* VW8Mo4 [R-3m, No. 166], (10-11) surface, 7.6 Å film: DFT (PBEsol) density of states within about 0.2 eV of the Fermi energy 0.883 states/eV per atom
* Ti2Cr2C3 [C2/m, No. 12], (110) surface, 11.3 Å film: r2SCAN meta-GGA density of states within about 0.2 eV of the Fermi energy 0.587 states/eV per atom
* La4YGa5 [P4/mmm, No. 123], (101) surface, 14.4 Å film: DFT (PBEsol) (remark: doubtful) density of states within about 0.2 eV of the Fermi energy 0.636 states/eV per atom
* La2Rh2Pd [P4/mbm, No. 127], (100) surface, 11.0 Å film: rev-vdW-DF2 density of states within about 0.2 eV of the Fermi energy 0.423 states/eV per atom